With r2SCAN, we obtain for RhPd$_{4}$Pt$_{15}$ (space group P4/mmm) a Fermi-level DOS including spin-orbit effects of 1.57 per eV per atom.
Calculations on Cu2AgAu9 (space group P4/mmm) with r2SCAN yield a Fermi-level DOS including spin-orbit effects of 0.28 per eV per atom.